Simulation summary

Formula	Symmetry	Case	Theory	Remark	Result
Nb3Al	Pm-3n	free-standing 1.24 nm thick (100) film, 9 atomic layers, both faces Al/Nb-terminated	RPBE on rescaled r2SCAN geometries	functionals differ widely on its moments	electronic density of states at the Fermi energy, N(E_F) 1.34 states/(eV atom)
titanium nitride (TiN)	Fm3̄m, #225	S randomly substituted for N, concentration 24% on the nitrogen sublattice, 12.0 per 100 sites overall	PBEsol	-	electronic density of states at the Fermi energy, N(E_F) 0.48 states/(eV atom)
ruthenium (Ru)	P6₃/mmc, #194	freestanding 2.99 nm thick membrane with (0001) surface orientation, made, 14 atomic planes, ordered array of 7.9 F adatoms per nm² on the upper surface	PBEsol on rescaled r2SCAN geometries	-	electronic density of states D(E_F) per atom of the conducting material 0.917 states/(eV atom)